Computed values

When LaMnFeP2 (#119) is calculated with r2SCAN meta-GGA, the band centre from the Fermi level (filled shells, Fe 3d) is -2.63 eV, the electrons per atom (filled shells, P 3p) is 3.9 and the band centre from the Fermi level (filled shells, P 3p) is -3.92 eV.

We ran r2SCAN+rVV10 on Y4GeBi2Se (#10) and found that its band centre from the Fermi level (filled shells, Bi 6s) is -10.79 eV, its electrons per atom (filled shells, Bi 6p) is 3.8, its band centre from the Fermi level (filled shells, Bi 6p) is -2.20 eV, its electrons per atom (filled shells, Se 4p) is 4.7 and its band centre from the Fermi level (filled shells, Se 4p) is -4.44 eV.